Simulation summary

* the gas-phase ion-pair formation e⁻ + AlCl2(NMe2) → AlCl(NMe2)⁺ + Cl⁻ + e⁻: r2SCAN-D4//ωB97X-D3(BJ) (remark: not checked against measurements) thermochemical threshold energy at 0 K 8.67 eV
* gas-phase dissociative ionization e⁻ + Al(tBu)Cl2 → AlCl2 + tBu⁺ + 2 e⁻: ωB97M-V//ωB97X-D3(BJ) (remark: not checked against measurements) thermochemical threshold energy at 0 K 9.70 eV
* the gas-phase dissociative ionization e⁻ + Ga(OMe) → Ga⁺ + OCH3 + 2 e⁻: PBE0-D3(BJ)//ωB97X-D3(BJ) (remark: not checked against measurements) thermochemical threshold energy at 0 K 9.93 eV
* polar dissociation of an isolated SiFCl molecule to SiF⁺ and Cl⁻ by electron impact: ωB97M-V//ωB97X-D3(BJ) (remark: not checked against measurements) thermochemical threshold energy at 0 K 8.32 eV
* gas-phase ion-pair formation e⁻ + Si(NMe2)3(OEt) → Si(NMe2)3⁺ + OEt⁻ + e⁻: B2GP-PLYP-D3(BJ)//ωB97X-D3(BJ) (remark: not checked against measurements) thermochemical threshold energy at 0 K 8.37 eV
* gas-phase ion-pair formation e⁻ + InMe(NEtMe) → In(NEtMe)⁺ + CH3⁻ + e⁻: B2GP-PLYP-D3(BJ)//ωB97X-D3(BJ) (remark: not checked against measurements) thermochemical threshold energy at 0 K 7.54 eV
* gas-phase dissociative ionization e⁻ + SiH3(OiPr) → SiH3⁺ + OiPr + 2 e⁻: B2GP-PLYP-D3(BJ)//ωB97X-D3(BJ) (remark: not checked against measurements) thermochemical threshold energy at 0 K 12.78 eV
* the gas-phase dissociative electron attachment e⁻ + Hf(NCO)2 → Hf(NCO)⁻ + NCO: PBE0-D3(BJ)//ωB97X-D3(BJ) (remark: not checked against measurements) thermochemical threshold energy at 0 K 4.76 eV
* electron-induced dipolar dissociation (DD) of an isolated SnCl molecule into Sn⁺ and Cl⁻: B2GP-PLYP-D3(BJ)//ωB97X-D3(BJ) (remark: not checked against measurements) thermochemical threshold energy at 0 K 7.41 eV
* reaction Mo(NH2)(g) + e⁻ → Mo⁻(g) + NH2(g): r2SCAN-D4//ωB97X-D3(BJ) (remark: not checked against measurements; a structure keeps a stray imaginary mode) thermochemical threshold energy at 0 K 2.27 eV
* gas-phase dissociative electron attachment e⁻ + SnCl2(NCMe) → SnCl(NCMe) + Cl⁻, NCMe: acetonitrile: B2GP-PLYP-D3(BJ)//ωB97X-D3(BJ) (remark: not checked against measurements) thermochemical threshold energy at 0 K 0.54 eV
* Sn(SiH3)⁻ formation through loss of neutral SiH3 in DEA to gaseous Sn(SiH3)2: r2SCAN-D4//ωB97X-D3(BJ) (remark: not checked against measurements) thermochemical threshold energy at 0 K 0.37 eV
* reaction W(PF3)2(g) + e⁻ → W(PF3)(g) + PF3⁻(g): PBE0-D3(BJ)//ωB97X-D3(BJ) (remark: not checked against measurements; a ground state's spin is unsure) thermochemical threshold energy at 0 K 1.95 eV
* the gas-phase dissociative electron attachment e⁻ + SiMe2(NiPr2) → SiMe2⁻ + NiPr2: ωB97M-V//ωB97X-D3(BJ) (remark: not checked against measurements) thermochemical threshold energy at 0 K 2.34 eV
* gas-phase dissociative electron attachment e⁻ + CH2=NH → CH2 + NH⁻, parent molecule: methanimine: CCSD(T)//ωB97X-D3(BJ) (remark: not checked against measurements) thermochemical threshold energy at 0 K 6.37 eV
* gas-phase dissociative ionization e⁻ + Re(OMe) → Re + OCH3⁺ (rearranged) + 2 e⁻: PBE0-D3(BJ)//ωB97X-D3(BJ) (remark: not checked against measurements) thermochemical threshold energy at 0 K 10.16 eV
* gas-phase dissociative electron attachment e⁻ + NEt → CH3CHN + H⁻, parent molecule: ethylnitrene: B2GP-PLYP-D3(BJ)//ωB97X-D3(BJ) (remark: not checked against measurements) thermochemical threshold energy at 0 K 0.74 eV
* polar dissociation of an isolated SiCl3(NH2) molecule to SiCl2(NH2)⁺ and Cl⁻ by electron impact: PBE0-D3(BJ)//ωB97X-D3(BJ) (remark: not checked against measurements) thermochemical threshold energy at 0 K 8.20 eV
* gas-phase ion-pair formation e⁻ + MoCl5(NHMe) → MoCl5⁻ + NHMe⁺ (rearranged) + e⁻: ωB97M-V//ωB97X-D3(BJ) (remark: not checked against measurements; far from the other functionals) thermochemical threshold energy at 0 K 2.76 eV
* gas-phase dissociative electron attachment e⁻ + GeMeBr3 → GeMeBr2 + Br⁻: ωB97M-V//ωB97X-D3(BJ) (remark: not checked against measurements) thermochemical threshold energy at 0 K 0.03 eV
* gas-phase dissociative ionization e⁻ + Ti(OMe)4(OH2) → Ti(OMe)4⁺ + H2O + 2 e⁻: PBE0-D3(BJ)//ωB97X-D3(BJ) (remark: not checked against measurements) thermochemical threshold energy at 0 K 8.97 eV
* gas-phase dissociative ionization e⁻ + SbHMe → SbMe⁺ + H + 2 e⁻: CCSD(T)//ωB97X-D3(BJ) (remark: not checked against measurements) thermochemical threshold energy at 0 K 10.54 eV
* electron-induced heterolytic dissociation IrF3(NH2) → IrF3⁻ + NH2⁺ in the gas phase: r2SCAN-D4//ωB97X-D3(BJ) (remark: not checked against measurements; a ground state's spin is unsure) thermochemical threshold energy at 0 K 11.67 eV
* gas-phase dissociative electron attachment e⁻ + GaH3(OMe2) → GaH2(OMe2)⁻ (as loosely held pieces) + H: r2SCAN-D4//ωB97X-D3(BJ) (remark: not checked against measurements) thermochemical threshold energy at 0 K 2.64 eV